Calculated properties

a free-standing (011) film of 8 cation layers cut from monoclinic (P21/c) HfO2, with 1 HF taken up on each face per 37 Å² cell
functional: r²SCAN+rVV10
remark: not checked against measurements
surface energy (mean of both faces, relative to the crystal and free HF at 0 K): 0.66 J m⁻²
energy with respect to the bulk monoclinic (P21/c) phase and isolated HF at 0 K: 192.4 meV per cation
adsorption energy per HF relative to the bare film (negative if favorable): -3.076 eV